{"formula": "interstitially incorporated Al in amorphous MgAl₂O₄", "case": "defect charge +3, energetically preferred site of each cell, arithmetic mean over cells", "xc": "DFT-r2SCAN", "remark": "a learned potential made the glass", "Bader charge of Al [e]": 2.58, "net spin moment [μB]": 0}
{"formula": "SiC (carborundum)", "sg": "P6₃mc, #186", "case": "Al_Si at the (4,1) SF on (0001), 4H polytype, Zhdanov notation read towards the Si face, charge state -1", "xc": "r²SCAN (VASP)", "Bader charge of Al (on the site nearest the fault plane) [e]": 2.3, "shortest Al-C distance (on the site nearest the fault plane) [Å]": 1.969, "displacement of Al off its site (on the site nearest the fault plane) [Å]": 0.00, "Bader charge of Al (far from the fault) [e]": 2.3, "shortest Al-C distance (far from the fault) [Å]": 1.971, "displacement of Al off its site (far from the fault) [Å]": 0.00}
{"formula": "bare (0001) surface of α-Al₂O₃", "case": "surface Al atom (bonded to 3 O, and to F of the adsorbate; 0.7 Å above the adsorbate-free surface's top heavy atom) beside reacted CF2 (split into CF (on Al and O) and F (on Al)), surface concentration Γ = 0.73 nm⁻²", "xc": "r²SCAN on r²SCAN+rVV10 geometries", "remark": "other products may be lower", "Bader charge of Al (ground state) [e]": 2.50, "Bader charge of Al (with the core hole, counting its charge) [e]": 2.98}
{"formula": "bare NiAl(110)", "case": "surface Al atom (bonded to 6 Ni and 4 Al, and to Cl of the adsorbate; level with the adsorbate-free surface's top heavy atom; one of 2 alike) beside reacted SiMe2Cl2 (split into C2H6ClSi (on Al and Ni) and Cl (on Al and Ni)), coverage 1.08 per nm²", "xc": "r²SCAN on r²SCAN+rVV10 geometries", "remark": "other products may be lower", "Bader charge of Al (ground state) [e]": 1.78, "Bader charge of Al (with the core hole, counting its charge) [e]": 0.35}